With r2SCAN+rVV10, we obtain for NaPu2Te3 [Immm] a Pu–Te nearest-neighbor distance of 3.17 Å and a Na–Te nearest-neighbor distance of 3.18 Å.
With r2SCAN+rVV10, we obtain for Cs4Hf3Se14 [C2/c] a Se–Se nearest-neighbor distance of 2.39 Å, a Hf–Se nearest-neighbor distance of 2.55 Å and a Cs–Se nearest-neighbor distance of 3.52 Å.